Within r²SCAN+rVV10//rev-vdW-DF2, the reaction CH3NC(CH2)NCH2* + O* → CH3NC(CH2)NCH* + OH* on the Ru(10-11) surface (remark: the same calculation in rev-vdW-DF2 missed its lab check) is found to have an activation energy relative to the separately adsorbed reactants of 1.38 eV.
an H interstitial near the Al2O3/Al0.25Ga0.75N(0001) interface (4.6 Å into the Al0.25Ga0.75N from interface 1, the Ga face, (0001), of Al0.25Ga0.75N against Al2O3, bonded to 1 N at charge +1, bonded to 1 Al + 2 Ga at charge -1) was studied in HSE06 hybrid DFT (remark: one site in one model; the H stays a proton, with its electrons on the stack's own atoms), where its total spin magnetisation in charge state 0 equals 1 μB, its shortest interatomic distance from the H atom to a bonded neighbour, N, charge state 0 equals 1.063 Å, its atomic charge of H in the intrinsic atomic orbital basis, charge state 0 equals 0.20 e and its largest atomic Hirshfeld spin population, on Ga, charge state 0 equals 0.30 μB.
A hydrogen–nitrogen defect pair (H(i)–N(O)) in ferroelectric orthorhombic hafnium oxide (most stable geometry for each charge state) was studied in HSE06 hybrid DFT (remark: its two charges lie on unlike sites or axes; not checked against measurements), where its thermodynamic transition level ε(0/-2) relative to the valence band maximum at a hydrostatic volumetric strain of -1.5% equals 4.635 eV, its thermodynamic transition level ε(0/-2) relative to the valence band maximum at a hydrostatic volumetric strain of +1.5% equals 4.558 eV, its CTL (0/-2) referenced to the valence band edge, -2% in-plane biaxial strain on (001) equals 4.556 eV, its CTL (0/-2) referenced to the valence band edge, +2% in-plane biaxial strain on (001) equals 4.564 eV, its Fermi level above EV at which the stable charge state changes between 0 and -2, at -1% strain under uniaxial stress along [100] equals 4.566 eV and its Fermi level above EV at which the stable charge state changes between 0 and -2, at +1% strain under uniaxial stress along [100] equals 4.619 eV.
Within HSE06 on r²SCAN geometries, an O atom (bonded to 1 Ga and 3 Zn; 3.35 Å from the defect) at an O vacancy holding two H (charge 0; as two H on metals; the missing O was bonded to 2 Ga and 1 Zn; nearest metals Ga at 1.7 Å, Zn at 1.9 Å, Ga at 2.9 Å, Zn at 3.4 Å and Zn at 3.6 Å) in amorphous Ga-Zn mixed oxide with a molar Ga-to-Zn ratio of 1:5 (remark: such values missed their lab check; a learned potential made the glass; includes a lasting rearrangement of the glass; the sign means little, as η is near 1) is found to have a ¹⁷O quadrupole coupling constant (C_Q) of 2.49 MHz.
Within ωB97M-V//ωB97X-D3(BJ), gaseous Nb(NEt2)2 (name: bis(diethylamido)niobium) (remark: not checked against measurements) is found to have an IP_vert of 5.90 eV, an AIE (cation rearranges) of 5.47 eV, a vertical first electron affinity of 0.23 eV, an adiabatic electron affinity EA_ad of 0.32 eV and a first VDE of the corresponding monoanion of 0.30 eV.
Within RPBE//rev-vdW-DF2, SiF2(ads) on CoSi2(110) with Co/Si termination (remark: the same calculation in rev-vdW-DF2 missed its lab check) is found to have a surface binding energy of the adsorbate, Eb (negative if bound) of -1.50 eV and a ΔEf (vs. HF(g), SiH4(g), H2(g)) of -2.39 eV.
gaseous PO2Br (name: bromodioxophosphorus) was studied in binary-encounter-Bethe (BEB) theory on Hartree-Fock orbitals with an ωB97M-V threshold (remark: not checked against measurements), where its total ionization cross section at an incident electron energy of 12 eV equals 0.00173 Å², its total ionization cross section at an incident electron energy of 15 eV equals 0.473 Å², its total ionization cross section at an incident electron energy of 20 eV equals 2.08 Å², its total ionization cross section at an incident electron energy of 30 eV equals 4.76 Å², its total ionization cross section at an incident electron energy of 50 eV equals 7.22 Å² and its total ionization cross section at an incident electron energy of 70 eV equals 7.95 Å².
Within r²SCAN+rVV10, cation-deficient wurtzite Al0.75Sc0.25N with 6.25% of cation sites vacant to compensate Ti on 18.8% of cation sites (zero stress, single Al24Sc12Ti9N48 SQS, monodomain state) (remark: not checked against measurements) is found to have an elastic stiffness constant C11 of 280 GPa, an elastic stiffness constant C12 of 156 GPa, an elastic stiffness constant C13 of 131 GPa, an elastic stiffness constant C33 of 137 GPa and an elastic stiffness constant C44 of 107 GPa.
the gas-phase reaction C2H4 → CH2CH + H was studied in PBE0-D3(BJ), where its enthalpy change for the reaction at 298 K equals 447.1 kJ mol⁻¹ and its reaction entropy ΔS at T = 298 K and p = 1 bar equals 129 J/(mol K).
Within transition-state theory on optB88-vdW//r²SCAN+rVV10, the reaction N-H* + MoCl5 → N-MoCl4* + HCl at a full inhibitor layer of (dimethylamino)trimethylsilane (bound by SiMe3(NMe2) + H* → SiC3H9* + C2H7N; 2.5 per nm²), less one molecule per cell, on amorphous Si2N2O (1.7 NH2/nm², 3.4 OH/nm², 3.4 NH/nm²) (1.18 nm² supercell, gas pressure 10 Pa) (remark: not checked against measurements; its edge-sharing tetrahedra may be unusually reactive; one patch of a glass that a learned potential made; the slab has a lower form; with estimated vibrations) is found to have a log10 k_fwd (k_fwd in s⁻¹, adsorbed reactant) at 400 °C of 4.0.
Within RPBE-D3//r²SCAN+rVV10, CF4 adsorbed on α-cristobalite SiO2(101) with 2.4 × 10¹⁴ OSiMe3 and 2.4 × 10¹⁴ OH per cm² (adsorbed as the whole molecule, 0.61 per square nanometre) (remark: not checked against measurements; one of several forms of this termination) is found to have an adsorption energy, negative when adsorption is favourable of -0.11 eV.
Within optB88-vdW//rev-vdW-DF2, bond cleavage in MoO(NH3)Cl3* yielding MoO(NH3)Cl2* and Cl* on the Mo/N-terminated (001) facet of β-phase Mo2N (remark: the same calculation in rev-vdW-DF2 missed its lab check) is found to have an intrinsic activation energy of the surface step, from the adsorbed reactant of 0.50 eV.
C on Ge's site next to interstitial H in diamond-cubic Ge [Fd-3m] (net spin 1 μB at charge 0 and 0 μB at charge -1, in a metastable form at charge 0) was studied in HSE06 hybrid DFT (remark: it has rearranged away from the named sites; from an extrapolated curve; such barriers missed their lab check, and real ones can be far lower), where its classical electron capture barrier at charge 0 from the configuration coordinate diagram equals 0.08 eV, its Marcus activation energy for electron capture by the defect in charge state 0 equals 0.13 eV, its classical hole trapping barrier from configuration-coordinate potential energy curves, defect charge -1 before capture equals 0.03 eV and its activation barrier for capture of a hole at charge -1, Marcus model equals 0.03 eV.
Within r²SCAN ΔSCF, an O atom (of a hydroxyl; neighbours Zn at 1.98 Å (which has 5 O), Zn at 2.11 Å (4 O), In at 2.28 Å (5 O); H at 0.994 Å; 0.99 Å from the defect) at an O vacancy holding two H (charge +2; as one H on metal and a hydroxyl; the missing O was bonded to 2 In, 1 Ga and 1 Zn; nearest metals In at 2.1 Å, Zn at 2.2 Å, In at 2.2 Å, Ga at 2.4 Å and Ga at 3.7 Å) in amorphous In-Ga-Zn-O (In:Ga:Zn = 10:1:1) (remark: a learned potential made the glass; without the cell's charged background, about 0.2 eV higher per unit of positive charge) is found to have a ΔEB(O 1s) with respect to the pristine-film O average of 1.18 eV.
Within r²SCAN-D4//ωB97X-D3(BJ), the gas-phase dissociative ionization e⁻ + TeH(OEt) → TeH + OEt⁺ (rearranged) + 2 e⁻ (remark: not checked against measurements) is found to have an Eth (thermochemical, 0 K) of 8.26 eV.
single Ta atom on freestanding 1H-WSe2 monolayer with one Se vacancy in the top Se layer was studied in r²SCAN+rVV10 (remark: not checked against measurements; from below, a trap on the path costs more to leave; assumes that the spin changes freely), where its penetration barrier from above, relative to the landing site equals 4.37 eV and its Ea for penetration of the sheet from below, from the landing site equals 0.02 eV.
the oxygen vacancy near the interface between nitrided SiO2 and the polar faces of 4H-SiC (d = 3.9 Å into a-SiO2 from interface #1, 4H-SiC(0001) (Si face)/SiO2 (nitrided), site CN = 2 (Si)) was studied in HSE06 hybrid DFT (remark: one site in one model; not converged with the cell's size; this method missed its lab check; includes rebonding), where its ΔQ between the relaxed geometries of charge states +2 and 0 equals 8.9 amu^½ Å.
Within DFT-LDA, Sn-doped m-Hf0.5Zr0.5O2 (P21/c), 12.5 cat% Sn (unstressed, disorder represented by a single Hf14Zr14Sn4O64 quasirandom cell) (remark: not checked against measurements) is found to have an average high-frequency dielectric constant ε∞ of 5.12.
Within r²SCAN+rVV10, an unsupported (0001) nanosheet of 4 cation layers taken from the wurtzite polymorph of ZnO (P6_3mc) (2×2 cell, with 1 × (O²⁻ added on the positive face and O²⁻ taken off on the negative face) per 36 Å² cell) (remark: not checked against measurements; rough) is found to have an E(triplet) − E(singlet) of 2.1 eV.
An arsenic-on-oxygen substitution (AsO) in alpha-tin monoxide [P4/nmm, #129] (under the most favourable growth conditions for the dopant, Δμ_As = -0.2 eV and Δμ_O = -2.93 eV relative to the elemental phases) was studied in r²SCAN+rVV10 with HSE06 band edges + a hydrogenic model with r²SCAN's band mass (remark: an unsure finite-size correction; not converged with the cell's size; not checked against measurements), where its formation energy E_f of the defect with charge 0 for a Fermi level at the top of the valence band equals 2.65 eV.
The surface step with line direction [011] on the (100) plane of iridium [Fm-3m, #225] (vicinal model: unreconstructed (5 -1 1), single-height steps, terrace width = 6.8 Å) was studied in LDA on rescaled PBEsol geometries (remark: the same calculation in r2SCAN+rVV10 missed its lab check), where its energy to form one repeat length of step edge equals 228 meV and its ledge energy per unit length equals 84.4 meV/Å.
An O atom (neighbours Ga at 1.83 Å (which has 4 O), Zn at 1.94 Å (4 O), In at 2.06 Å (4 O); 2.85 Å from the defect) at an O vacancy (charge +1; the missing O was bonded to 1 In, 1 Ga and 1 Zn; nearest metals In at 1.7 Å, Zn at 1.9 Å, Ga at 2.7 Å, Zn at 2.9 Å and Zn at 3.6 Å) in low-density amorphous InGaZnO4 (4.75 g/cm³) was studied in r2SCAN meta-GGA (remark: a learned potential made the glass; this form is never the stable one in HSE06), where its atomic s spin population ρs in the PAW sphere equals 0.005 electrons and its p-orbital spin population in the atom's PAW sphere equals 0.040 electrons.
The reaction CH3* → CH3(g) (desorption of a radical) at a surface C atom at a step's edge on H-covered 4H-SiC(0001) with bilayer steps, apart from the reacting sites (neighbouring C site occupied by H, cell area 2.62 nm²) was studied in RPBE//r²SCAN+rVV10 (remark: not checked against measurements), where its desorption energy, ΔE_des equals 2.79 eV.
Ru2Al3 [I4/mmm, #139] ((101) surface orientation, [010] transport direction, no grain boundaries, purely diffuse surface scattering) was studied in r²SCAN + a Boltzmann size-effect model (remark: not checked against measurements; its bulk resistivity comes from a calculation that missed its lab check), where its 295 K resistivity of a square nanowire, 5 nm × 5 nm cross-section equals 20.6 μΩ cm, its 295 K resistivity of a square nanowire, 10 nm × 10 nm cross-section equals 13.6 μΩ cm and its 295 K resistivity of a square nanowire, 20 nm × 20 nm cross-section equals 9.91 μΩ cm.